DFT results

When a 3C-GaP(110) slab (slab thickness = 9.6 Å) is calculated with PBE+D3 (remark: doubtful: it includes the strain energy of another functional's geometry), the specific surface energy is 0.97 J m-2. In the lab, it shows a surface energy of 1.9 J/m² (zinc-blende, (110) face).

We ran PET-MAD-S 1.6 (machine-learned potential) on GaInAsSb [P3m1] and found that its cell volume per atom is 28.8 Å³ per atom.

We ran PBE on the (001) surface of MgZnO2 [I41/amd] (4.3 Å film) and found that its electron affinity is 3.45 eV.

We ran PBE on N_C in SiC [Imm2] (6.25% N-doped, under +2.25% (110) epitaxial strain) and found that its unit-cell edge length a is 3.064 Å, its cell parameter along the b axis is 3.166 Å, its lattice parameter c is 4.478 Å, its average distance from the impurity site to the 4 nearest atoms is 1.959 Å and its change in average atomic volume is -0.466 %.

We ran PBE+D3(BJ) on V_As× (site 2 of 2) in Al4PAs3 [Amm2] (32 atoms/cell) (remark: doubtful: the moment doesn't fit the electron count, so bands are partly filled on this k-mesh) and found that its total spin moment ms of the cell is 0.791 μB and its largest single-site spin moment (m_max) is 0.046 μB.

When a RuWAl(11-20) slab [P3m1] (slab thickness = 5.7 Å) is calculated with PBEsol, the workfunction is 4.43 eV.

When a KRbCl2(110) slab [P4/mmm] (slab thickness = 9.4 Å) is calculated with LDA, the calculated VBM–CBM gap is 4.82 eV.

When Cu_i× in Mo2BiAgO8 [I-4] (24 atoms/cell) is calculated with r2SCAN (remark: doubtful), the total spin moment ms of the cell is 1 μB.

We ran PBE on a GeTiO4(100) slab [Cmmm] (slab thickness = 9.7 Å) and found that its electron affinity is 6.43 eV.

We ran SCAN on VMoCo2Si2 [P-4m2] (remark: doubtful) and found that its DOS near EF (about ±0.4 eV) is 0.728 states/eV per atom.

When V_Ni× in NiRuGe4 [R-3m] (24 atoms/cell) is calculated with PBE, the DOS near EF (about ±0.4 eV) is 0.533 states/eV per atom.

We ran r2SCAN on Si3Ge2Sn [P3m1] and found that its formation energy from the elements is 0.09 eV/atom.

When the (11-20) surface of RbO3Cl [R3m] (6.1 Å film) is calculated with HSE06@PBE, the electron affinity is 0.90 eV.

We ran B3LYP+D3(BJ) on the (100) surface of Sc4InN5 [C2/m] (18.4 Å film) and found that its calculated minimum direct energy gap is 1.537 eV.

We ran PBE on Ga2ScInO6 [R3] (remark: doubtful) and found that its reciprocal of the direction-averaged inverse hole effective mass is 1.962 m₀.

We ran HSE06@PBE on Ge4Si [C2/m] and found that its calculated VBM–CBM gap is 0.94 eV. In the lab, Ge0.8Si0.2 (alloy, Fd-3m) shows a band gap of 0.86 eV (single crystal).